Calculated properties

B2 cobalt aluminide [Pm-3m, no. 221], +4.5% shear, axes [001] and [110] by DFT (LDA) (remark: without LO-TO splitting) => highest Γ-point phonon frequency 387 cm^-1
AgCa2O6I [R3, no. 146], +1.5% uniaxial strain parallel to [1-100] by DFT-PBEsol (remark: without LO-TO splitting) => highest Γ-point phonon frequency 658 cm^-1
SnBeSb2 [I-42d, no. 122] by PET-OMAD-S (machine-learned potential) (remark: without LO-TO splitting) => highest Γ-point phonon frequency 489 cm^-1
AlNiCo2 [P4/mmm, no. 123], -3% uniaxial deformation along [110], cell otherwise fixed by PET-OMat-S (machine-learned potential) (remark: without LO-TO splitting) => highest Γ-point phonon frequency 381 cm^-1
dolomite-type MgSrC2O6, -2% (0001) biaxial strain by DFT-PBEsol (remark: without LO-TO splitting) => highest Γ-point phonon frequency 1449 cm^-1
hafnium digermanide [P6_222, no. 180], lattice parameters set to TaGe2 values by DFT-PBEsol (remark: without LO-TO splitting) => highest Γ-point phonon frequency 261 cm^-1
Sr2CuInO3S [P4/nmm] by DFT-r2SCAN (remark: without LO-TO splitting) => highest Γ-point phonon frequency 655 cm^-1
Cu3Pt [R-3m, no. 166], lattice parameters set to PtNi3 values by DFT-PBEsol (remark: without LO-TO splitting) => highest Γ-point phonon frequency 295 cm^-1
ZnPbSeTe [P3m1, no. 156] by PET-OMat-S (machine-learned potential) (remark: without LO-TO splitting) => highest Γ-point phonon frequency 182 cm^-1
TaPd2Ni [P4/mmm], -3.6% biaxial strain in the (001) plane, other dimensions held by DFT-r2SCAN (remark: without LO-TO splitting) => highest Γ-point phonon frequency 271 cm^-1
Cd2Zn2CaBa [P-3m1, no. 164] by DFT-r2SCAN (remark: without LO-TO splitting) => highest Γ-point phonon frequency 179 cm^-1
magnesium boron nitride [P4/mmm, no. 123], P = 10 GPa by DFT-PBEsol (remark: without LO-TO splitting) => highest Γ-point phonon frequency 1799 cm^-1
Si5GeSn4 [I-4m2, no. 119] by DFT-PBEsol (remark: without LO-TO splitting) => highest Γ-point phonon frequency 361 cm^-1
Pd5Mo [Cmmm, no. 65] by DFT-r2SCAN (remark: without LO-TO splitting) => highest Γ-point phonon frequency 219 cm^-1
ReFeNb10 [I4/mmm, no. 139] by DFT-PBEsol (remark: without LO-TO splitting) => highest Γ-point phonon frequency 249 cm^-1
GeRu2O6 [P-31m, no. 162] by DFT-HSE06 (remark: doubtful; without LO-TO splitting) => highest Γ-point phonon frequency 637 cm^-1